First-principles data

Crystal & Symmetry & Method & Remark & Energy of mixing from Cd3S2Se and Cd3Te2Se in the Cm structure [meV/atom] \\
\hline
Cd3TeSSe & Cm, #8 & PBE+D3 & doubtful: it includes the strain energy of another functional's geometry & 9.756 \\